PtNiGeSi, film, in (110) orientation,, ~7 Å thick ({110} of the parent tetragonal lattice)
functional: DFT-PBEsol
remark: doubtful
D(E) averaged from about 0.2 eV below to about 0.2 eV above E_F: 0.305 states/eV per atom

ordered MnSi₀.₅Ge₀.₅ (No. 4), (001)-oriented surface, 4.6 Å thick film
functional: DFT-PBE
D(E) averaged from about 0.2 eV below to about 0.2 eV above E_F: 0.655 states/eV per atom
DOS spin polarization near E_F: -17.79 %
highest spin moment of any atom: 2.750 μB

ordered NiGe₀.₅Si₀.₅ (No. 25), (110)-oriented surface, 9.0 Å thick film
functional: DFT-PBE
D(E) averaged from about 0.2 eV below to about 0.2 eV above E_F: 0.271 states/eV per atom

L10-ordered MnGa, (110)-oriented surface, 5.8 Å thick film
functional: DFT-PBE
D(E) averaged from about 0.2 eV below to about 0.2 eV above E_F: 0.787 states/eV per atom
DOS spin polarization near E_F: -16.05 %
highest spin moment of any atom: 3.211 μB